DFT results

Q: What does r²SCAN give for triclinic NaCuZr₂F₁₁ (P-1)?
A: The V/N is 14.0 Å3/atom.

Task: estimate the r²SCAN result for CoBeB (Cmcm).
Answer: V/N 7.7 Å3/atom